Simulation summary

reduced-density amorphous InGaZnO4 (ρ = 5.53 g cm⁻³), Ga atom (bonded to 4 O; 3.82 Å from the defect) at an O vacancy (charge +2; the missing O was bonded to 1 Ga and 2 Zn; nearest metals Zn at 2.3 Å, Ga at 2.3 Å, Ga at 3.0 Å, Zn at 3.2 Å and Ga at 3.8 Å) / LAK on r2SCAN geometries (remark: such values missed their lab check; a learned potential made the glass; includes a lasting rearrangement of the glass) / NQCC C_Q for Ga-71 -20.5 MHz